Simulation summary

When Rb3AuI2 (I4/mmm, #139) is calculated with SOGGA (remark: doubtful), the harmonic average of the effective mass of holes over crystal directions is 2.052 m_e.

When a substitutional Cd impurity at the In site in AgInSn (F-43m, #216) (1 out of 8) is calculated with DFT (LDA) (remark: doubtful), the D(E) averaged from about 0.4 eV below to about 0.4 eV above EF is 0.388 states/eV per atom.